First-principles data

orthorhombic Zr3AgAu5Al3 [Imm2, orthorhombic] by DFT-PBEsol → bulk modulus K 146 GPa
tetragonal LaAuTe [P4/nmm, tetragonal] by PET-OMat-S (machine-learned potential) → bulk modulus K 55 GPa
orthorhombic CaRh2C2 [Fddd, orthorhombic] by DFT-PBEsol → bulk modulus K 187 GPa
rhombohedral In5P2Sb3 [R3m, rhombohedral] by PET-MAD-S 1.6 (machine-learned potential) → bulk modulus K 49 GPa
LaSi2Al2 [I4/mmm] by DFT-PBEsol → bulk modulus K 87 GPa
CuInSnS4 [I-4] by PET-OMAD-S+D3(BJ) (machine-learned potential) → bulk modulus K 38 GPa
trigonal Ti5S2Se6Te2 [P3m1, trigonal] by r2SCAN+rVV10 → bulk modulus K 36 GPa
tetragonal SrSnC [P4/nmm, tetragonal] by HSE12s → bulk modulus K 48 GPa
Ti2TaAl5 [Pmm2] by MACE-MPA-0 (machine-learned potential) → bulk modulus K 140 GPa
tetragonal AlTlSb2 [I-42d, tetragonal] by hybrid DFT (HSE06) → bulk modulus K 46 GPa
Ta2MoNi [P4/mmm] by hybrid DFT (HSE06) → bulk modulus K 229 GPa
orthorhombic Sr3CaAu4Sb4 [Fmm2, orthorhombic] by PET-OMAD-S (machine-learned potential) → bulk modulus K 53 GPa
cubic AlVO4 [F-43m, cubic] by DFT (LDA) → bulk modulus K 102 GPa
monoclinic BaSr2Cu3O6 [C2/m, monoclinic] by DFT-PBEsol → bulk modulus K 118 GPa
cubic Mg3GeO [Pm-3m, cubic] by hybrid DFT (HSE06) → bulk modulus K 86 GPa
Pt2CuIn [Cmmm] by PET-MAD-S 1.6 (machine-learned potential) → bulk modulus K 161 GPa